Calculated properties

Q: What does PBEsol on HSE06 geometries give for Os_Mg in rock-salt magnesium oxide (+3 charge state, total spin 3/2, nearly octahedral (Oh) symmetry)?
A: The total net spin on magnesium atoms is 0.07 electrons, the total net spin on oxygen atoms is 1.08 electrons and the total net spin on osmium atoms is 1.86 electrons.